DFT results

## InGaZnO4 in a low-density amorphous state at 5.53 g/cm³, O atom (bonded to 2 In, 1 Ga and 1 Zn; to 1 In, 1 Ga and 1 Zn without the defect; 2.64 Å from the defect) at an O vacancy holding one H (charge +1; as H on metal; the missing O was bonded to 2 In and 1 Ga; nearest metals Ga at 2.0 Å, In at 2.1 Å, In at 2.7 Å, Ga at 3.0 Å and Zn at 3.3 Å)
DFT (r2SCAN) results
remark: not checked against measurements; a learned potential made the glass; without the cell's charged background, about 0.2 eV higher per unit of positive charge; with the core hole its sign may differ
O 1s binding energy shift in the initial-state approximation, relative to the O mean in the pristine film: -0.25 eV
initial-state O 1s core-level shift (CLS) from the same atom's binding energy in the pristine structure: 0.41 eV